First-principles data

Compound  Case  Method  Remark  Shortest bond length Ru-Al [Å]  Longest bond length Ru-Al [Å]  Shortest bond length Ru-Ru [Å]  Longest bond length Ru-Ru [Å]  Bond length Ru-O (to the adsorbate) [Å]
clean (110)-oriented RuAl surface  surface Ru atom (bonded to 6 Al and 4 Ru, and to O of the adsorbate; level with the adsorbate-free surface's top heavy atom; one of 4 alike) beside reacted O3 (split into 3 × O (on Al and Ru)), surface coverage 1.00 nm⁻²  r²SCAN+rVV10  other products may be lower  2.50  2.82  2.89  3.01  2.02